Simulation summary

| Crystal | Symmetry | System | Functional | Remark | Result |
|---|---|---|---|---|---|
| H2* ⟶ 2 H* on Al3Ta(110) with Al termination | - | - | optB88-vdW//rev-vdW-DF2 | the same calculation in rev-vdW-DF2 missed its lab check | ETS − EIS, with the adsorbed reactant as initial state 1.03 eV; TS energy vs. gas-phase reactant 0.96 eV |
| amorphous In-Ga-Zn-O (In:Ga:Zn = 3:1:2) | - | In atom (bonded to 6 O at 2.11 to 2.47 Å), quenched sample no. 4, free of defects | r2SCAN with semicore states | such values missed their lab check, which had only other elements; a learned potential made the glass | indium-115 quadrupolar coupling C_Q 198 MHz |
| Si | - | Na–Pt defect pair (Na_i–Pt_Si), spin magnetic moments of 0 and 1 μB in charge states +1 and 0, respectively | HSE06 + one-dimensional multiphonon theory | the spin is unsure; the carrier changes its orbital on the way; from an extrapolated curve; other routes probably dominate; such values missed their lab check badly, and real capture can be far faster | direct multiphonon electron capture cross-section at room temperature, charge state +1 8.1e-21 cm²; direct multiphonon electron capture cross-section at 150 K, charge state +1 8.6e-23 cm²; direct multiphonon electron capture cross-section at 450 K, charge state +1 1.4e-19 cm²; direct multiphonon rate coefficient for electron capture at room temperature into the defect with initial charge q = +1 1.7e-13 cm³/s; thermal activation energy of σn near 300 K, electron capture at q = +1 0.18 eV |
| gas-phase dissociative ionization e⁻ + Ir(NMe2) → Ir + NMe2⁺ + 2 e⁻ | - | - | CCSD(T)//ωB97X-D3(BJ) | not checked against measurements; a ground state's spin is unsure; the ion is taken intact, though it has a lower isomer | thermodynamic threshold (T = 0 K) 11.83 eV |
| OZn | - | H–Cu defect pair (H_i–Cu_Zn), charge +1, spin 1/2, about Cs symmetry, nucleus: H with 1 O at 0.96 Å and 1 Cu at 1.99 Å, part of the defect, 1.99 Å from the atom with the most spin | HSE06 | - | eigenvalue of A(¹H) closest to zero -4.58 MHz; intermediate-magnitude principal value of the ¹H hyperfine tensor -5.27 MHz; ¹H A-tensor principal component of greatest magnitude 12.8 MHz |
| orthorhombic Si2Ti | Fddd, #70 | Al dopant on a Si site (AlSi) | PBEsol on r2SCAN geometries | not checked against measurements | solution energy of Al relative to bulk Al and bulk Si 0.62 eV |
| antimonselite (Sb2Se3) | - | Y dopant on a Sb site (YSb), Wyckoff position 4c, coordinated by 6 Se at an average distance of 2.95 Å | r2SCAN+rVV10 with HSE06 band edges | a charge may not be stable; the carriers may be the host's own | lowest stable net charge -2 e |
| (101) surface of α-cristobalite SiO2 with a single-silanol density of 4.9 nm⁻² | - | O atom (in C7H12HfNO2; bonded to H, O and Hf; donating an H bond to O) of the adsorbed product of the step O-Hf(C5H5)(NMe2)2* + H2O2 → O-Hf(C5H5)(NMe2)(OOH)* + HNMe2 (earlier: HfCp(NMe2)3 binds at O-H and loses NMe2 as HNMe2), θ = 0.61 nm⁻² | PBEsol ΔSCF on r2SCAN+rVV10 geometries | its lab check passed, but had no case like this; the product may have lower forms; less sure, as electrons probably drifted into a level that the hole pulls down | O 1s core ionization energy (relative to the vacuum level of the surface with no adsorbate, calibrated using one experimental peak) 538.90 eV; O 1s core-level shift with respect to the substrate line 0.96 eV |
| tetragonal BLaNNi | P4/nmm, #129 | relaxed using the r2SCAN functional | PBEsol | - | ρ₀λ product along a (constant mean free path approximation) 10.1 ×10⁻¹⁶ Ω m²; ρ₀λ product along c (constant mean free path approximation) 19.6 ×10⁻¹⁶ Ω m²; constant-mean-free-path ρλ (harmonic mean over the three principal axes) 12.1 ×10⁻¹⁶ Ω m² |
| 4H-CSi | - | Ge hopping between interstitial positions, path: the lowest for long-range travel within one plane, charge 0 | PBEsol | not checked against measurements | migration energy barrier 1.59 eV |
| freestanding TiO2 thin film with (100) surfaces and 4 cation layers derived from the orthorhombic α-PbO2-type structure (Pbcn) | - | indices defined for lattice constants 4.5, 5.5, 4.9 Å, nothing adsorbed | r2SCAN on r2SCAN+rVV10 geometries | not checked against measurements; these methods wrongly put other TiO2 phases below rutile | total energy referenced to the bulk rutile structure (space group P42/mnm) 595.5 meV per cation; ΔE_bulk of the parent crystal vs. rutile (P42/mnm) -19.5 meV per cation |
| Σ31 (7-32)[11-2] symmetric tilt grain boundary in bcc Mo | - | - | RPBE | the same calculation in r2SCAN missed its lab check | interfacial energy of the grain boundary 1.858 J m⁻² |